First-principles data

Crystal, Symmetry, Method, Remark, Formation energy from the elements [eV/atom]
hexagonal Pd2Ge, -, MACE-MPA-0 (machine-learned potential), -, -0.5
MoPd8, #139, SevenNet-0 (machine-learned potential), -, -0.1
La8SiGe7, #8, PET-MAD-S 1.6 (machine-learned potential), -, -0.9
CdInGaSiAs4, #82, PBEsol, -, -0.2
Hf5S7Se3, Cm, r2SCAN+D3(BJ), -, -1.8
K2CdGeSeS3, #8, SCAN, doubtful: it includes the strain energy of another functional's geometry, -1.0
Ti2ZnAl, #123, r2SCAN, -, -0.3
RaPbTeO6, #149, GAM, doubtful: it includes the strain energy of another functional's geometry, -1.3
La2Pt2Ga3Ge3, #5, MS0, doubtful: it includes the strain energy of another functional's geometry, -0.9
Ru2PtAl3, Cmmm, PET-OMat-S (machine-learned potential), -, -0.9
Mn2VCr3W2O16, #44, r2SCAN, not the ground state, -2.3
Y2AgSe, #63, PET-OMAD-S (machine-learned potential), -, -1.1
CdZn4O5, #82, optPBE-vdW, doubtful: it includes the strain energy of another functional's geometry, -1.5
digallium pentatelluride, #87, PET-OMat-S (machine-learned potential), -, -0.2
K3NbO2S2, #42, r2SCAN, -, -2.0
PtPdSe4, #12, OFR2, doubtful: it includes the strain energy of another functional's geometry, -0.4
In2Al5GaTe2Se2S4, #8, r2SCAN+D3(BJ), -, -0.7
Zr5TiC6, #12, r2SCAN, -, -1.0
Rb2PoCl6, #87, r2SCAN, -, -1.6
TaW2Mo8, C2/m, PBEsol, -, -0.1
TaNbSnTe6, Cm, LDA, -, -0.3
YPd7Si2, I4/mmm, HSE06, doubtful: it includes the strain energy of another functional's geometry, -0.9
Na5InO4, Pmmn, LDA, doubtful: it includes the strain energy of another functional's geometry, -1.6
V11Pt, Immm, HSE06, doubtful: it includes the strain energy of another functional's geometry, -0.2